Simulation summary

high quartz (SiO2) | PBEsol | lowest optical phonon at the zone centre (negative if imaginary): -65.14 cm⁻¹
FeCo3PtNi3 in P4mm | PET-OMat-S (machine-learned potential) | lowest optical phonon at the zone centre (negative if imaginary): 120.1 cm⁻¹
tetragonal HfO2, biaxially strained by +2.25% in the (001) plane | PET-OMAD-S (machine-learned potential) | lowest optical phonon at the zone centre (negative if imaginary): 24.37 cm⁻¹
Ge3Si11 in R3m | SevenNet-l3i5 (machine-learned potential) | lowest optical phonon at the zone centre (negative if imaginary): 49.13 cm⁻¹
SbBiSe2Te in R3m | PET-OMAD-S+D3(BJ) (machine-learned potential) | lowest optical phonon at the zone centre (negative if imaginary): 53.17 cm⁻¹
TiVC2 in P4/mmm | PET-OMAD-S (machine-learned potential) | lowest optical phonon at the zone centre (negative if imaginary): 278.8 cm⁻¹
Zn3SnTe4 in P4/mmm | PET-OMAD-S (machine-learned potential) | lowest optical phonon at the zone centre (negative if imaginary): -34.02 cm⁻¹
matlockite-type SrFCl in P4/nmm | PBE | lowest optical phonon at the zone centre (negative if imaginary): 99.33 cm⁻¹
TiRuIr2O8 in Cmm2 | SevenNet-0 (machine-learned potential) | lowest optical phonon at the zone centre (negative if imaginary): 112.8 cm⁻¹
ordered In0.5Ga0.5S0.5Se0.5 in R3m, +1.5% axial strain in the [11-20] direction | PBE+D3(BJ) | lowest optical phonon at the zone centre (negative if imaginary): 48.65 cm⁻¹
rutile SnO2 in P42/mnm, biaxially strained by +1.5% in the (001) plane | RPBE | lowest optical phonon at the zone centre (negative if imaginary): 123.0 cm⁻¹
AuScZn2 in Fm-3m, in the unit cell of AuAgZn2 | PET-MAD-S 1.6 (machine-learned potential) | lowest optical phonon at the zone centre (negative if imaginary): 126.6 cm⁻¹
Pt5Pd3Si8 in Pm | PET-OMAD-S (machine-learned potential) | lowest optical phonon at the zone centre (negative if imaginary): 35.99 cm⁻¹
InPS4 in I-4 | PBE | lowest optical phonon at the zone centre (negative if imaginary): 76.37 cm⁻¹ | mean electronic relative permittivity: 5.356 | long-wavelength refractive index (mean over directions): 2.314 | birefringence (extraordinary less ordinary index): 0.084 [measured: refractive index 2.5125 (at 508.6 nm, along c)]
Hf3SSe5 in P3m1, at 1 GPa | PBE+D3(BJ) | lowest optical phonon at the zone centre (negative if imaginary): 23.32 cm⁻¹
ordered Mg0.5Zn0.5H2O2 in P2/m, +2.4% biaxial strain parallel to (100), zero out-of-plane strain | PBE+D3(BJ) | lowest optical phonon at the zone centre (negative if imaginary): 140.5 cm⁻¹ | mean electronic relative permittivity: 2.985 | long-wavelength refractive index (mean over directions): 1.728
LiTaO3 in Cmcm, -3% biaxial strain parallel to (100), zero out-of-plane strain | PET-OMAD-S (machine-learned potential) | lowest optical phonon at the zone centre (negative if imaginary): 66.88 cm⁻¹
ordered ZrGa1.5Al1.5 in P-4m2 | PET-OMAD-S (machine-learned potential) | lowest optical phonon at the zone centre (negative if imaginary): 108.4 cm⁻¹
NbMoPt4Si6 in Pm | MACE-MPA-0 (machine-learned potential) | lowest optical phonon at the zone centre (negative if imaginary): 46.88 cm⁻¹
B2 NiAl in Pm-3m, +1% biaxial strain in the (001) plane | PBE | lowest optical phonon at the zone centre (negative if imaginary): 285.5 cm⁻¹
cubic ZrO2 in Fm-3m | PBEsol | lowest optical phonon at the zone centre (negative if imaginary): 255.3 cm⁻¹
MoWGe2 in P21 | PET-OMAD-S (machine-learned potential) | lowest optical phonon at the zone centre (negative if imaginary): 90.35 cm⁻¹
YIn2GaO6 in R3 | MACE-MPA-0 (machine-learned potential) | lowest optical phonon at the zone centre (negative if imaginary): 127.9 cm⁻¹
MgSnN2 in P3m1 | r2SCAN | lowest optical phonon at the zone centre (negative if imaginary): 134.8 cm⁻¹
Al2NP in P3m1 | PET-OMat-S (machine-learned potential) | lowest optical phonon at the zone centre (negative if imaginary): 148.8 cm⁻¹
CoNi2Fe2 in I4/mmm | MACE-MPA-0 (machine-learned potential) | lowest optical phonon at the zone centre (negative if imaginary): 155.1 cm⁻¹
MnFe2NiB2 in Cmm2 | SevenNet-l3i5 (machine-learned potential) | lowest optical phonon at the zone centre (negative if imaginary): 56.89 cm⁻¹
BN, freestanding sheet | PBE | lowest optical phonon at the zone centre (negative if imaginary): 810.3 cm⁻¹
SnMoSe4 in P-6m2 | PBE+D3(BJ) | lowest optical phonon at the zone centre (negative if imaginary): 25.97 cm⁻¹
Ga2PN in P-4m2, at 2 GPa | PBE | lowest optical phonon at the zone centre (negative if imaginary): 126.8 cm⁻¹
Al3PAs2 in I-4m2, -2.25% axial strain in the [100] direction | PBE | lowest optical phonon at the zone centre (negative if imaginary): 90.49 cm⁻¹ | mean electronic relative permittivity: 8.965 | long-wavelength refractive index (mean over directions): 2.994
Si3As4 in P31c | PBEsol | lowest optical phonon at the zone centre (negative if imaginary): 52.60 cm⁻¹